the ZrTaC₂(110) surface (No. 123) (6.8 Å film) was studied in PBE (remark: doubtful: it includes the strain energy of another functional's geometry), where its surface formation energy equals 1.45 J m-2. the ordered In₀.₅Ga₀.₅As₀.₅Sb₀.₅(112̄0) surface (No. 160) (4.3 Å film) was studied in CHGNet 0.3.0 (machine-learned potential), where its surface formation energy equals 0.21 J m-2. Within PBEsol, the PtNiGe(100) surface (No. 59) (9.8 Å film) is found to have a surface formation energy of 1.37 J m-2. Within rSCAN, the (100) surface of Hg2MgSeTe2 (I-4m2) (4.6 Å film) (remark: doubtful: it includes the strain energy of another functional's geometry) is found to have a surface formation energy of 0.19 J m-2. Within PBEsol, the GeSiN₂O(010) surface (No. 9) (5.6 Å film) is found to have a surface formation energy of 1.90 J m-2. the TiGeO₄(010) surface (No. 65) (6.4 Å film) was studied in PW91 (remark: doubtful: it includes the strain energy of another functional's geometry), where its surface formation energy equals 0.57 J m-2. In experiments on Ni (Fm-3m), the mean surface energy is 2.385 J/m² (high temperature, printed temperature unit doubtful). Within r2SCAN, the nickel(111) surface (6.1 Å film) (remark: doubtful) is found to have a surface formation energy of 2.08 J m-2. the cubic sodium tetraselenoantimonate(001) surface (11.1 Å film) was studied in MACE-MPA-0 (machine-learned potential), where its surface formation energy equals 0.20 J m-2. the GaAl₅(100) surface (No. 12) (18.1 Å film) was studied in MACE-MPA-0 (machine-learned potential), where its surface formation energy equals 1.02 J m-2. Within PBEsol, the HfNi₂Si₂(100) surface (No. 139) (7.4 Å film) is found to have a surface formation energy of 2.53 J m-2. Within PBEsol, the (11-20) surface of Cs2FI (R-3m) (4.8 Å film) is found to have a surface formation energy of 0.11 J m-2. Within MACE-MPA-0 (machine-learned potential), the TaWSi₄(100) surface (No. 12) (16.0 Å film) is found to have a surface formation energy of 1.96 J m-2. the SrPd₂As₂(100) surface (No. 129) (6.7 Å film) was studied in WC (remark: doubtful: it includes the strain energy of another functional's geometry), where its surface formation energy equals 1.01 J m-2. the beta-caesium chloride(001) surface (3.5 Å film) was studied in PW91 (remark: doubtful: it includes the strain energy of another functional's geometry), where its surface formation energy equals 0.10 J m-2. Within PBEsol, the PrNi₂B₂C(100) surface (No. 139) (3.6 Å film) is found to have a surface formation energy of 2.18 J m-2. Within vdW-DF-cx, the ordered Cd₀.₅Hg₀.₅S₀.₅Se₀.₅(112̄0) surface (No. 156) (6.5 Å film) (remark: doubtful: it includes the strain energy of another functional's geometry) is found to have a surface formation energy of 0.39 J m-2.